Calculated properties

We ran PBEsol on HSE06 geometries on the As-Fe pair (AsN–FeGa) in GaN (charge 0, spin 5/2, about C3v symmetry, nucleus: Ga with 4 N at 1.94 to 1.97 Å, 4.71 Å from the atom with the most spin) and found that its ⁶⁹Ga nuclear quadrupole coupling eQV_zz/h is 4.66 MHz and its net spin within the atom's Voronoi cell is 0.007 electrons.